First-principles data

## SnNiSc (space group Pnma, No. 62)
r2SCAN results
wavelength of the reflectance dip: 400 nm
reflectance at the dip minimum: 40 %

## MnW₂Ti (space group F4̄3m, No. 216)
r2SCAN results
wavelength of the reflectance dip: 420 nm
reflectance at the dip minimum: 50 %

## Co₄YCaGe₄ (space group P4/mmm, No. 123)
r2SCAN results
wavelength of the reflectance dip: 550 nm
reflectance at the dip minimum: 41 %

## MnB₂ (space group Immm, No. 71)
r2SCAN results
wavelength of the reflectance dip: 700 nm
reflectance at the dip minimum: 46 %

## Zr₆CN₅ (space group C2/m, No. 12)
r2SCAN results
wavelength of the reflectance dip: 410 nm
reflectance at the dip minimum: 8 %

## PdMg₃Sc₃Ge₂ (space group P6̄2m, No. 189)
r2SCAN results
wavelength of the reflectance dip: 590 nm
reflectance at the dip minimum: 48 %

## In₆CdK (space group P4/mmm, No. 123)
r2SCAN results
wavelength of the reflectance dip: 490 nm
reflectance at the dip minimum: 62 %

## Sn₂Ni₄MnCr (space group R3̄m, No. 166)
r2SCAN results
wavelength of the reflectance dip: 440 nm
reflectance at the dip minimum: 35 %

## MoRh6Pt (space group P4/mmm)
r2SCAN results
wavelength of the reflectance dip: 410 nm
reflectance at the dip minimum: 72 %

## 1T-VSe₂ (space group P3̄m1, No. 164)
r²SCAN+rVV10 results
wavelength of the reflectance dip: 440 nm
reflectance at the dip minimum: 31 %

## PtSr₄N (space group C2/c, No. 15)
r2SCAN results
wavelength of the reflectance dip: 400 nm
reflectance at the dip minimum: 25 %

## InAu₃Ca₂ (space group Imm2, No. 44)
r2SCAN results
wavelength of the reflectance dip: 390 nm
reflectance at the dip minimum: 34 %